{"formula": "freestanding HfO2 membrane with (101) faces and 5 cation layers, derived from the tetragonal P42/nmc polymorph", "case": "Miller indices referred to a 3.6 × 3.6 × 5.2 Å cell, 3 H2O adsorbed per 45 Å² surface cell on each side", "xc": "r²SCAN+rVV10", "remark": "not checked against measurements; it may have no barrier to the lower form; only metastable", "mean bond length in cation layer 1 (counted from the surface, mean of both faces) [Å]": 2.105, "mean bond length in cation layer 2 (counted from the surface, mean of both faces) [Å]": 2.124, "mean bond length in cation layer 3 (counted from the surface, mean of both faces) [Å]": 2.134}
{"formula": "amorphous indium zinc oxide with an atomic In:Zn ratio of 1:3", "case": "O atom (bonded to 1 In and 3 Zn; 4.00 Å from the defect) at an O vacancy (charge 0; the missing O was bonded to 2 In and 1 Zn; nearest metals Zn at 1.6 Å, In at 1.9 Å, In at 2.3 Å, Zn at 2.7 Å and Zn at 3.1 Å)", "xc": "r2SCAN meta-GGA", "remark": "not checked against measurements; a learned potential made the glass; it may ionize in a larger cell; with the core hole its sign may differ", "initial-state O 1s binding-energy shift (relative to its element's mean in the defect-free film) [eV]": -0.01, "initial-state O 1s binding-energy shift (relative to the same atom without the defect) [eV]": -0.03}
{"formula": "sublimation 2 Zn(C4H7O2)2(s) → Zn2C16H28O8(g) (C4H7O2 has SMILES CC(C)C(=O)[O-])", "case": "chain structure, space group P21, 4 formula units per primitive cell", "xc": "r²SCAN+rVV10//rev-vdW-DF2", "remark": "the same calculation in rev-vdW-DF2 missed its lab check on differences between like compounds; the volume may be wrong, to judge by measurements", "static sublimation energy (no vibrations) [kJ/mol]": 254.9, "sublimation enthalpy at 298 K (estimated as the static energy minus 2RT) [kJ/mol]": 249.9}
{"formula": "Pca21-phase HfO2 in which Zr fills adjacent cation planes normal to a in turn, on 50% of the cation sites", "case": "mechanically free, Hf16Zr16O64 cell, homogeneous polarization reversal along the pathway through the tetragonal polymorph", "xc": "HSE06 on r²SCAN+rVV10 geometries", "remark": "not checked against measurements", "switching barrier [meV per formula unit]": 58.7}
{"formula": "Σ33 [1-10](225) symmetric tilt boundary in IrAl (CsCl structure)", "xc": "r2SCAN meta-GGA", "remark": "not checked against measurements", "work of separation [J/m²]": 3.70}
{"formula": "TMS-functionalized α-cristobalite SiO2(101) with 2.4 O-TMS and 2.4 OH per nm²", "case": "Ru atom (in O4Ru; bonded to 4 O) of reacted RuO4 (turned into CH3O4Ru (with CH3 from the slab, on Si)), 0.61 nm⁻² coverage", "xc": "r²SCAN+rVV10", "remark": "one of several forms of this termination; other products may be lower", "shortest bond length Ru-O [Å]": 1.67, "longest bond length Ru-O [Å]": 1.87, "height above the adsorbate-free surface's top heavy atom [Å]": -0.8}
{"formula": "reaction [CeF4(H2O)2]⁻(aq) ⇌ [CeF4(OH)(H2O)]²⁻(aq) + H⁺(aq)", "xc": "r²SCAN-D4/SMD//B3LYP-D4 with no outer waters and a literature proton hydration energy", "remark": "the same calculation in ωB97M-V/SMD missed its lab check; the method's mean absolute error on like measurements is 4.0 log units; Ce's f orbital was held fixed, which can move it by several kJ/mol", "pKa at 25 °C": 16.6}
{"formula": "gas-phase dissociative ionization e⁻ + HfEtCl2 → HfEtCl + Cl⁺ + 2 e⁻", "xc": "B2GP-PLYP-D3(BJ)//ωB97X-D3(BJ)", "remark": "not checked against measurements; the spin-orbit correction may lower a closed shell slightly too much", "thermochemical threshold energy at 0 K [eV]": 18.09}
{"formula": "gaseous Ga(OiPr)", "case": "name: isopropoxogallium", "xc": "ωB97M-V without VV10//ωB97X-D3(BJ)", "remark": "not checked against measurements", "mean static electronic polarizability [Å³]": 11.3}
{"formula": "H/Si(110) (1 ML, one H on each top Si)", "case": "C atom (in C2H5O2; bonded to 3 H and C) of reacted acetic acid (turned into C2H5O2 (with H from the slab, on Si)), 0.80 nm⁻² coverage", "xc": "PBEsol ΔSCF on r²SCAN+rVV10 geometries", "remark": "other products may be lower", "core-level C 1s binding energy (from the vacuum level of the adsorbate-free surface, calibrated to one measured line) [eV]": 289.77}
{"formula": "Cl-covered Ge(110)", "case": "reaction SiH2(g) + Cl* → SiH2Cl* (insertion in a surface bond) at a surface Ge atom, 1.36 nm² cell", "xc": "r²SCAN+rVV10", "remark": "includes the strain of a crowded layer", "length of the new Si-Ge bond in the product [Å]": 2.46, "length of the new Si-Cl bond in the product [Å]": 2.04}
{"formula": "Ta2O5 (amorphous, 4.7 surface OH per nm²)", "case": "Al atom (in C2H6Al; bonded to 2 C, and to 2 O of the surface) of the adsorbed product of the step O-H* + AlMe3 → O-AlMe2* + CH4, 0.79 nm⁻² coverage", "xc": "r²SCAN on r²SCAN+rVV10 geometries", "remark": "one small patch, and a learned potential made the glass; the surface is metastable, as it has a lower form; the product may have lower forms", "Bader charge of Al (ground state) [e]": 2.37, "Bader charge of Al (with the core hole, counting its charge) [e]": 2.60, "adsorbate's gain of Bader electrons with the core hole (which overstates the charge transfer)": 0.25}
{"formula": "Mo(CH3NCH2)_ads on molybdenum (111)", "xc": "r²SCAN+rVV10//rev-vdW-DF2", "remark": "the same calculation in rev-vdW-DF2 missed its lab check", "formation energy (against Mo(s), CH4(g), NH3(g) and H2(g)) [eV]": 1.19}
{"formula": "a-InGaZnO4 at a low density of 5.24 g/cm³", "case": "Zn atom (neighbours O at 1.93, 1.95 and 2.03 Å; H at 1.85 Å; nearest metal In at 2.96 Å; 1.85 Å from the defect) at an O vacancy holding one H (charge +1; as H on metal; the missing O was bonded to 1 In and 2 Zn; nearest metals In at 1.9 Å, Zn at 2.2 Å, Zn at 2.3 Å, Zn at 3.3 Å and In at 4.1 Å)", "xc": "r2SCAN meta-GGA", "remark": "such values missed their lab check; a learned potential made the glass; includes a lasting rearrangement of the glass", "quadrupole coupling C_Q of ⁶⁷Zn [MHz]": 30.8, "field-gradient asymmetry η": 0.48}
{"formula": "amorphous oxide with a metal composition of In:Ga:Zn = 3:1:1", "case": "In atom (bonded to 5 O at 2.05 to 2.17 Å), quenched sample no. 1, free of defects", "xc": "LAK on r²SCAN geometries", "remark": "such values missed their lab check, which had only other elements; a learned potential made the glass", "quadrupole coupling C_Q of ¹¹⁵In [MHz]": 153}
{"formula": "Al3Ta", "sg": "I4/mmm", "case": "(213) surface, outer planes as cut: Al/Ta/Al/Al at depths of 0.0/0.4/0.7/1.1 Å, axes: 3.8 × 3.8 × 8.6 Å", "xc": "RPBE//rev-vdW-DF2", "remark": "not checked against measurements", "work function [eV]": 4.18, "expt.": "Al3Ta (phase not stated): work function 3 eV (1500 K, approximate)"}
{"formula": "gaseous PdBr", "case": "name: palladium monobromide", "xc": "ωB97X-D3(BJ)", "Hirshfeld charge on the Pd atom [e]": 0.46, "Hirshfeld charge on the Br atom [e]": -0.46, "Hirshfeld spin population on the Pd atom": 0.85, "Hirshfeld spin population on the Br atom": 0.15}
{"formula": "a single Mo adatom on Mg(0001)", "xc": "r²SCAN+rVV10", "remark": "this method missed its lab check on barriers", "hopping diffusion barrier in the easiest direction [eV]": 0.019}
{"formula": "the gas-phase oxidative addition Mo(CO)5 + SiH2Cl2 → Mo(SiH2Cl)Cl(CO)5", "xc": "ωB97M-V//ωB97X-D3(BJ)", "Eckart tunneling factor at the highest transition state (100 °C)": 1, "Eckart tunneling factor at the highest transition state (200 °C)": 1, "Eckart tunneling factor at the highest transition state (300 °C)": 1, "Eckart tunneling factor at the highest transition state (400 °C)": 1}
{"formula": "model native oxide of Cu: Cu2O(100), bridging OH coverage 5.6 per nm²", "case": "reaction O-H* + HfCl4 → O-HfCl3* + HCl at a full inhibitor layer of bis(dimethylamino)dimethylsilane (bound by SiMe2(NMe2)2 + H* → SiC4H12N* + C2H7N; 1.4 per nm²), surface cell area 1.43 nm², p = 10 Pa", "xc": "transition-state theory on HSE06-D3(BJ)//r²SCAN+rVV10", "remark": "not checked against measurements; with estimated vibrations", "Arrhenius activation energy of the reaction from the adsorbed state (250 °C) [eV]": 1.12, "log10 of the rate constant of the reaction from the adsorbed state in s⁻¹ (250 °C)": 2.3, "log10 of the reverse rate constant in s⁻¹ (250 °C)": 11.3, "log10 of the reaction probability per collision (250 °C)": 0.0}
{"formula": "bare wurtzite ZnO(10-10)", "case": "surface O atom (bonded to 3 Zn, and to Hf of the adsorbate; 0.1 Å below the adsorbate-free surface's top heavy atom) beside the adsorbed product of the step Hf(NMe2)4 → Hf(NMe2)3* + NMe2*, coverage 0.75 per nm²", "xc": "r²SCAN+rVV10", "remark": "the product may have lower forms", "shortest bond length O-Zn [Å]": 1.97, "longest bond length O-Zn [Å]": 2.06, "bond length O-Hf (to the adsorbate) [Å]": 2.11}
{"formula": "CHCCHCCF2 adsorbed on Al-terminated θ-CuAl2(001)", "xc": "detailed balance with unit sticking on optB88-vdW//rev-vdW-DF2", "remark": "the same calculation in rev-vdW-DF2 missed its lab check on binding energies", "log10 of the desorption rate constant in s⁻¹ (200 °C)": -22.1, "log10 of the desorption rate constant in s⁻¹ (300 °C)": -14.8, "log10 of the desorption rate constant in s⁻¹ (400 °C)": -9.7}
{"formula": "reactant complex of the gas-phase reaction Ru(cyclo[CHCHCHCHN])(EtCp) + Si(OH)(NH2)3 → Ru(OSi(NH2)3)(EtCp) + cyclo[CHCHCHCHNH]", "case": "singlet; second reactant: a molecular model of a silanol on nitride; surface modeled: silicon nitride", "xc": "ωB97X-D3(BJ)", "entropy at 298 K and 1 bar relative to the separated reactants [J/(mol K)]": -187.0, "total Hirshfeld charge on the first reactant's atoms [e]": 0.07}
{"formula": "amorphous oxide with a metal composition of In:Ga:Zn = 1:2:1", "case": "O atom (bonded to 3 Ga; 3.10 Å from the defect) at an O vacancy holding one H (charge -1; as H on metal; the missing O was bonded to 1 In, 1 Ga and 1 Zn; nearest metals Ga at 1.7 Å, In at 2.1 Å, Zn at 2.5 Å, Ga at 2.9 Å and Ga at 3.1 Å)", "xc": "r2SCAN meta-GGA", "remark": "not checked against measurements; a learned potential made the glass; it may ionize in a larger cell; metals trap two of the electrons, and in HSE06 such forms are almost never as stable as charge +1; without the cell's charged background, about 0.2 eV higher per unit of positive charge; with the core hole its sign may differ", "initial-state O 1s binding-energy shift (relative to its element's mean in the defect-free film) [eV]": 0.35, "initial-state O 1s binding-energy shift (relative to the same atom without the defect) [eV]": 0.15}